Simulation summary

TlIn (space group R-3m), (10-10) surface, 6.0 Å film by DFT (PBE) (remark: doubtful) => DOS within ~0.2 eV of E_F 0.407 states/eV per atom
hcp Pb (space group P63/mmc), (10-10) surface, 12.0 Å film by DFT (PBEsol) => DOS within ~0.2 eV of E_F 0.577 states/eV per atom
Mn3 Sn1 (space group P6₃/mmc), (0001) surface, 8.5 Å film by DFT (PBE) => DOS within ~0.2 eV of E_F 1.052 states/eV per atom, spin polarization ratio near the Fermi energy -5.57 %, maximum site-projected spin moment 2.701 μB
Li2PtSb (space group F-43m), (110) surface, 4.5 Å film by DFT (PBEsol) => DOS within ~0.2 eV of E_F 0.410 states/eV per atom
Ge1 Ir1 Ni1 Si1 (space group Pmm2), (110) surface, 4.5 Å film by DFT (PBEsol) => DOS within ~0.2 eV of E_F 0.647 states/eV per atom
Ag1 Au4 (space group Immm), (001) surface, 22.1 Å film by PBE+D3(BJ) => DOS within ~0.2 eV of E_F 0.273 states/eV per atom
cubic TiC, (110) surface, 9.1 Å film by rSCAN => DOS within ~0.2 eV of E_F 0.334 states/eV per atom
Cu2 Sb2 Sr1 (space group P4/nmm) by DFT (PBE) => DOS within ~0.2 eV of E_F 0.299 states/eV per atom
Nb1 Se1 Te1 (space group P-3m1), 2D form, 1 layer by PBE+rVV10L => DOS within ~0.2 eV of E_F 1.038 states/eV per atom
phi-AgIn₂, (101) surface, 4.4 Å film by r2SCAN meta-GGA (remark: doubtful) => DOS within ~0.2 eV of E_F 0.537 states/eV per atom
C2 Ta1 Y1 (space group R-3m) by r2SCAN meta-GGA => DOS within ~0.2 eV of E_F 0.148 states/eV per atom
B19 TiPt (space group Pmma) by r2SCAN meta-GGA => DOS within ~0.2 eV of E_F 0.880 states/eV per atom, mean Fermi speed 3.701 10⁵ m/s
C2 Nb1 Ta1 (space group R-3m), (10-10) surface, 4.6 Å film by DFT (PBE) => DOS within ~0.2 eV of E_F 0.481 states/eV per atom
Hf2ZrCN (space group R3m) by DFT (PBEsol) => DOS within ~0.2 eV of E_F 0.718 states/eV per atom, single-crystal elastic constant C11 316.4 GPa, single-crystal elastic constant C12 111.3 GPa, single-crystal elastic constant C13 97.55 GPa, single-crystal elastic constant C33 335.9 GPa, single-crystal elastic constant C44 -149.3 GPa
Ni1 Si1, film, in (001) orientation,, about 11 Å thick, with Al for the outermost Si by DFT (PBE) => DOS within ~0.2 eV of E_F 0.360 states/eV per atom
Fe2 Si1 (space group P-3m1), (10-10) surface, 6.7 Å film by DFT (PBEsol) => DOS within ~0.2 eV of E_F 0.839 states/eV per atom, spin polarization ratio near the Fermi energy -21.57 %, maximum site-projected spin moment 2.195 μB